When the ligand transfer Cl* + Htfac → tfac* + HCl (tfac = trifluoroacetylacetonate), which hands tfac to a top Hf atom (originally bonded to 4 O and 3 Cl) on chlorinated monoclinic HfO2(-111), with 9.2 Cl per nm² (1.31 nm² cell) is calculated with r²SCAN+rVV10 (remark: a far lower form of the product probably exists; includes the strain of a crowded layer), the d(O–Hf) of the new bond in the product is 2.13 Å.